Simulation summary

A (1 0 0) slab of Zr3InC (space group C2/m) (9.7 Å slab) was studied in DFT-PBEsol, where its calculated electronic band gap equals 0.0 eV.